Simulation summary

PET-OMat-S (machine-learned potential) gives Ag substituting for As in Ba3LaAs2 (C2/m) (1 in 10) an energy of substitution of 2.68 eV.
DFT (PBEsol) predicts that the H_i[0] defect in A-type Y2O3 (P-3m1, No. 164) (supercell size: 30 atoms) has a M_tot per cell of 1 μ_B and a largest local magnetic moment (spin contribution) of 0.059 μ_B.